First-principles data

Formula, System, Method, Remark, Net Rh growth per cycle (200 °C) [atoms/nm²], Net Rh growth per cycle (300 °C) [atoms/nm²]
"thermal atomic layer deposition of Rh on Rh(111) from RhCl3 and N2H4, with RhCl3 dosed first", "doses: 10 Pa for 2 s then 100 Pa for 10 s, with 5 s purges", a mean-field microkinetic model on r²SCAN+rVV10//rev-vdW-DF2 (worse than guessing on published processes), this model missed its lab check; the slab's lower magnetic state isn't used; self-limited growth, 0.90, 3.2